Calculated properties

Task: estimate the transition-state theory on rev-vdW-DF2//r²SCAN+rVV10 result for the reaction Ru(PhEt)(Et-chd) → RuC16H22(H)* (in which its Ru-C bond parts, with what it took from the surface in brackets; Ru(PhEt)(Et-chd) = (1-ethyl-1,4-cyclohexadiene)(ethylbenzene)ruthenium) on low-cristobalite SiO2(101) carrying 4.9 Si-H moieties per nm² (1.63 nm² slab cell, gas phase at 10 Pa) (remark: this method missed its lab check on sticking probabilities; a lower path may exist; with estimated vibrations).
Answer: log10 k_fwd (k_fwd in s⁻¹, adsorbed reactant) at 250 °C -2.0

Q: What does transition-state theory on rev-vdW-DF2//r²SCAN+rVV10 give for the reaction HfCp(NMe2)3 → Hf(C5H5)(NMe2)2* + NMe2* (HfCp(NMe2)3 = (cyclopentadienyl)tris(dimethylamido)hafnium) at a full inhibitor layer of 1-octanethiol (bound by OctSH → C8H17S* + ½ H2; 6.1 per nm²), less one molecule per cell, on clean W(110) (1.48 nm² slab cell, gas phase at 10 Pa) (remark: not checked against measurements; from a constrained structure, not a true saddle; the inhibitors move aside, over an unknown barrier; with estimated vibrations)?
A: The log10 k_fwd (k_fwd in s⁻¹, adsorbed reactant) at 250 °C is -79.4.

Q: What does transition-state theory on HSE06-D3(BJ)//r²SCAN+rVV10 give for the reaction Mo(PhEt)2 → C16H19Mo* + H* (by C-H scission; Mo(PhEt)2 = bis(ethylbenzene)molybdenum) on wurtzite-type CoO(0001) surface with a bridging OH coverage of 5.7 nm⁻² (model of the native oxide of Co) (1.40 nm² slab cell, gas phase at 10 Pa) (remark: r2SCAN+rVV10 missed its lab check on sticking probabilities; a lower path may exist; a spin crossing wasn't calculated; a structure isn't fully relaxed; with estimated vibrations)?
A: The log10 k_fwd (k_fwd in s⁻¹, adsorbed reactant) at 250 °C is -9.1.

Q: What does transition-state theory on ωB97M-V//r²SCAN+rVV10 give for the reaction N-[C6H12BO2]* + Ru(EtCp)2 → N-Ru(EtCp)* + [C6H12BO2]EtCp (Ru(EtCp)2 = bis(ethylcyclopentadienyl)ruthenium) at a full inhibitor layer of pinacolborane (bound by HBpin + H* → BC6H12O2* + H2; 1.7 per nm²) on amorphous Si3N4 with surface densities of 4.3 NH2 and 4.3 NH per nm² (1.16 nm² slab cell, gas phase at 10 Pa) (remark: not checked against measurements; from a constrained structure, not a true saddle; its edge-sharing tetrahedra may be unusually reactive; one patch of a glass that a learned potential made; the slab has a lower form; with estimated vibrations)?
A: The log10 k_fwd (k_fwd in s⁻¹, adsorbed reactant) at 250 °C is -46.6.

Q: What does transition-state theory on HSE06-D3(BJ)//r²SCAN+rVV10 give for the reaction Hf(MeCp)2Me2 → Hf(MeCp)2Me* + Me* (Hf(MeCp)2Me2 = dimethylbis(methylcyclopentadienyl)hafnium) on Mo native oxide, modeled as a-MoO3 with 4.1 OH/nm² (1.46 nm² slab cell, gas phase at 10 Pa) (remark: r2SCAN+rVV10 missed its lab check on sticking probabilities; an upper limit; from a constrained structure, not a true saddle; one patch of a glass that a learned potential made; with estimated vibrations)?
A: The log10 k_fwd (k_fwd in s⁻¹, adsorbed reactant) at 250 °C is 2.9.

Task: estimate the transition-state theory on rev-vdW-DF2//r²SCAN+rVV10 result for the reaction Mo(CO)6 → Mo(CO)5* + CO* at a full inhibitor layer of thiophene (bound by thiophene → C4H3S* + ½ H2; 3.9 per nm²) on bare TiN(100) (1.78 nm² cell, gas at 10 Pa) (remark: not checked against measurements; from a constrained structure, not a true saddle; its electronic state is in doubt; the inhibitors move aside, over an unknown barrier; with estimated vibrations).
Answer: log10 k_fwd (k_fwd in s⁻¹, adsorbed reactant) at 250 °C -15.1

Q: What does transition-state theory on ωB97M-V//r²SCAN+rVV10 give for the reaction O-[C4H12NSi]* + Hf(NMe2)4 → O-Hf(NMe2)3* + [C4H12NSi]NMe2 (Hf(NMe2)4 = tetrakis(dimethylamido)hafnium) at a full inhibitor layer of bis(dimethylamino)dimethylsilane (bound by SiMe2(NMe2)2 + H* → SiC4H12N* + C2H7N; 1.7 per nm²) on amorphous HfO2 with 6.7×10¹⁴ OH/cm² (1.19 nm² slab cell, gas phase at 10 Pa) (remark: not checked against measurements; a higher saddle may lie on the way; an unconfirmed saddle; one patch of a glass that a learned potential made; other bonds change too; with estimated vibrations)?
A: The log10 k_fwd (k_fwd in s⁻¹, adsorbed reactant) at 250 °C is -7.4.

Q: What does transition-state theory on optB88-vdW//r²SCAN+rVV10 give for the reaction RuCpEt(CO)2 → Ru(C5H5)(CO)2* + Et* (RuCpEt(CO)2 = dicarbonyl(cyclopentadienyl)(ethyl)ruthenium) on disordered RuO2 adlayer on Ru(0001) with surface OH coverage of 3.8 per nm² (model of native RuOx on Ru) (1.57 nm² slab cell, gas phase at 10 Pa) (remark: r2SCAN+rVV10 missed its lab check on sticking probabilities; its electronic state is in doubt; one patch of a glass that a learned potential made; with estimated vibrations)?
A: The log10 k_fwd (k_fwd in s⁻¹, adsorbed reactant) at 250 °C is 5.4.

Task: estimate the transition-state theory on HSE06-D3(BJ)//r²SCAN+rVV10 result for the reaction Ge-H* + MoO2Cl2 → Ge-(MoO2Cl2·H)* on Si0.5Ge0.5(100) with Si–Ge dimers each carrying OH on the Si and H on the Ge, the OH alternating sides along the row (1.22 nm² slab cell, gas phase at 10 Pa) (remark: r2SCAN+rVV10 missed its lab check on sticking probabilities; a lower, reacted state exists; one random arrangement of the alloy; with estimated vibrations).
Answer: log10 k_fwd (k_fwd in s⁻¹, adsorbed reactant) at 250 °C 6.7

Q: What does transition-state theory on rev-vdW-DF2//r²SCAN+rVV10 give for the reaction O-H* + MoO2Cl2 → O-MoO2Cl* + HCl at a full inhibitor layer of octylphosphonic acid (bound by OctPO3H2 → OctPO3H2*; 4.5 per nm²), less one molecule per cell, on amorphous Al2O3 with 7.2×10¹⁴ OH/cm² (1.11 nm² slab cell, gas phase at 10 Pa) (remark: not checked against measurements; from a constrained structure, not a true saddle; one patch of a glass that a learned potential made; the reference layer relaxed to a lower form; the slab has a lower form; the top may be a constrained point on the way into the layer; with estimated vibrations)?
A: The log10 k_fwd (k_fwd in s⁻¹, adsorbed reactant) at 400 °C is 4.3.

Task: estimate the transition-state theory on rev-vdW-DF2//r²SCAN+rVV10 result for the reaction Hf(NMe2)4 → Hf(NMe2)3* + NMe2* (Hf(NMe2)4 = tetrakis(dimethylamido)hafnium) at a full inhibitor layer of butanethiol (bound by BuSH → C4H9S* + ½ H2; 5.9 per nm²) on bare Cu(100) (1.01 nm² cell, gas at 10 Pa) (remark: not checked against measurements; a surface atom is drawn up, over an unknown barrier; from a constrained structure, not a true saddle; its electronic state is in doubt; with estimated vibrations).
Answer: log10 k_fwd (k_fwd in s⁻¹, adsorbed reactant) at 250 °C -26.5

Q: What does transition-state theory on optB88-vdW//r²SCAN+rVV10 give for the reaction Hf(NMe2)4 → Hf(NMe2)3* + NMe2* (Hf(NMe2)4 = tetrakis(dimethylamido)hafnium) at a full inhibitor layer of 1,3-diisopropylimidazol-2-ylidene (bound by IiPr → C9H15N2* + ½ H2; 1.9 per nm²) on clean Ru(0001) (1.57 nm² slab cell, gas phase at 10 Pa) (remark: not checked against measurements; from a constrained structure, not a true saddle; with estimated vibrations)?
A: The log10 k_fwd (k_fwd in s⁻¹, adsorbed reactant) at 250 °C is -39.6.

Q: What does transition-state theory on rev-vdW-DF2//r²SCAN+rVV10 give for the reaction [C5H7O2]* + Ru(tmm)(CO)3 → [C5H7O2]Ru(tmm)(CO)2* + CO (Ru(tmm)(CO)3 = tricarbonyl(trimethylenemethane)ruthenium) at a full inhibitor layer of acetylacetone (enol) (bound by Hacac → C5H7O2* + ½ H2; 3.3 per nm²), less one molecule per cell, on clean Mo(110) (1.54 nm² slab cell, gas phase at 10 Pa) (remark: not checked against measurements; from a constrained structure, not a true saddle; the constraint may raise the top; with estimated vibrations)?
A: The log10 k_fwd (k_fwd in s⁻¹, adsorbed reactant) at 250 °C is 0.4.

Task: estimate the transition-state theory on ωB97M-V//r²SCAN+rVV10 result for the reaction Hf(MeCp)2Me(OMe) → Hf(MeCp)2(OMe)* + Me* (opening one of the surface's Si-Si bonds; Hf(MeCp)2Me(OMe) = methoxo(methyl)bis(methylcyclopentadienyl)hafnium) on Si(100)-(2×1) with H-Si-Si-H surface dimers (one H per dimer atom) (1.18 nm² slab cell, gas phase at 10 Pa) (remark: r2SCAN+rVV10 missed its lab check on sticking probabilities; from a constrained structure, not a true saddle; with estimated vibrations).
Answer: log10 k_fwd (k_fwd in s⁻¹, adsorbed reactant) at 250 °C -3.5

Q: What does transition-state theory on rev-vdW-DF2//r²SCAN+rVV10 give for the reaction [C4H9O3P]H* + Ru(EtCp)2 → [C4H9O3P]Ru(EtCp)* + EtCpH (Ru(EtCp)2 = bis(ethylcyclopentadienyl)ruthenium) at a full inhibitor layer of butylphosphonic acid (bound by BuPO3H2 → PC4H10O3* + ½ H2; 5.4 per nm²), less one molecule per cell, on clean Co(0001) (1.47 nm² slab cell, gas phase at 10 Pa) (remark: not checked against measurements; from a constrained structure, not a true saddle; with estimated vibrations)?
A: The log10 k_fwd (k_fwd in s⁻¹, adsorbed reactant) at 250 °C is -27.6.

Q: What does transition-state theory on HSE06-D3(BJ)//r²SCAN+rVV10 give for the reaction Mo(PhEt)(PhEt·H)* + H2 → MoH(PhEt)(PhEt·H)* + H* (with that H on an atom that held the fragment) on Mo(PhEt)2-exposed amorphous Ta2O5 (4.7 OH·nm⁻²) carrying O-Mo(PhEt)(PhEt·H)* from reaction with O-H* (1.27 nm² slab cell, gas phase at 10 Pa) (remark: not checked against measurements; a higher saddle may lie on the way; a lower path may exist; includes a rearrangement of the surface; its electronic state is in doubt; one patch of a glass that a learned potential made; the adsorbed and transition states count from slightly different forms of the surface; the precursor's own reaction is doubtful; the reference surface isn't in its lowest form; the slab has a lower form; the surface rearranged as it relaxed; with estimated vibrations)?
A: The log10 k_fwd (k_fwd in s⁻¹, adsorbed reactant) at 250 °C is 2.0.

Task: estimate the transition-state theory on rev-vdW-DF2//r²SCAN+rVV10 result for the reaction HfCl4 → HfCl3* + Cl* at a full inhibitor layer of butylphosphonic acid (bound by BuPO3H2 → PC4H10O3* + ½ H2; 4.8 per nm²) on clean Pt(111) (1.67 nm² slab cell, gas phase at 10 Pa) (remark: not checked against measurements; from a constrained structure, not a true saddle; the inhibitors move aside, over an unknown barrier; with estimated vibrations).
Answer: log10 k_fwd (k_fwd in s⁻¹, adsorbed reactant) at 250 °C -10.8

Task: estimate the transition-state theory on rev-vdW-DF2//r²SCAN+rVV10 result for the reaction Zr(NMe2)4 → Zr(NMe2)3* + NMe2* (Zr(NMe2)4 = tetrakis(dimethylamido)zirconium) at a full inhibitor layer of acetylacetone (enol) (bound by Hacac + OH* → C5H7O2* + H2O; 3.0 per nm²) on hydroxylated m-ZrO2(-111) with 4.5 bridging OH/nm² (1.33 nm² slab cell, gas phase at 10 Pa) (remark: not checked against measurements; from a constrained structure, not a true saddle; with estimated vibrations).
Answer: log10 k_fwd (k_fwd in s⁻¹, adsorbed reactant) at 250 °C -33.0

Task: estimate the transition-state theory on ωB97M-V//r²SCAN+rVV10 result for the reaction [C4H9S]* + Ru(tmm)(CO)3 → [C4H9S]Ru(tmm)(CO)2* + CO (Ru(tmm)(CO)3 = tricarbonyl(trimethylenemethane)ruthenium) at a full inhibitor layer of butanethiol (bound by BuSH + OH* → C4H9S* + H2O; 5.8 per nm²) on (0001) facet of hexagonal La2O3 bearing 10.0 hydroxyl (OH) groups per square nanometer (1.20 nm² slab cell, gas phase at 10 Pa) (remark: not checked against measurements; from a constrained structure, not a true saddle; the slab has a lower form; the surface has many forms, and lower ones may exist; with estimated vibrations).
Answer: log10 k_fwd (k_fwd in s⁻¹, adsorbed reactant) at 250 °C -46.8

Q: What does transition-state theory on HSE06-D3(BJ)//r²SCAN+rVV10 give for the reaction MoOF3* + H2 → MoHF3(OH)* on Cu2O(100) with 5.6 bridging OH per nm² (a model of copper's native oxide), carrying the product of O-H* + MoOF4 → O-MoOF3* + HF (1.43 nm² slab cell, gas phase at 10 Pa) (remark: not checked against measurements; its electronic state is in doubt; the precursor's own reaction is doubtful; with estimated vibrations)?
A: The log10 k_fwd (k_fwd in s⁻¹, adsorbed reactant) at 250 °C is -5.8.